Compound	Space group	System	Method	Remark	Ballistic conductance per unit width at E − E_F = -0.2 eV [G₀/nm]	Ballistic conductance per unit width at E − E_F = -0.1 eV [G₀/nm]	Ballistic conductance per unit width at E − E_F = +0.1 eV [G₀/nm]	Ballistic conductance per unit width at E − E_F = +0.2 eV [G₀/nm]
TaN (tantalum nitride)	P6̄m2	self-supporting film (orientation (101̄0), thickness 3.05 nm), [12̄10] transport at 300 K, 24 atomic planes, top and bottom surfaces differ, upper one terminated by Ta	r²SCAN	not checked against measurements	13.0	11.2	8.87	7.27